First-principles data

crystal, system, functional, remark, initial-state O 1s binding-energy shift (relative to its element's mean in the defect-free film) [eV], initial-state O 1s binding-energy shift (relative to the same atom without the defect) [eV]
a-Ga-Zn-O (cation ratio Ga:Zn = 1:2), "O atom (bonded to 1 Ga and 3 Zn; to 1 Ga and 2 Zn without the defect; 3.13 Å from the defect) at an O vacancy (charge 0; the missing O was bonded to 2 Ga and 2 Zn; nearest metals Ga at 1.6 Å, Ga at 1.7 Å, Zn at 2.6 Å, Zn at 2.8 Å and Zn at 3.3 Å)", r²SCAN, not checked against measurements; a learned potential made the glass; includes a lasting rearrangement of the glass; with the core hole its sign may differ, 0.40, 0.58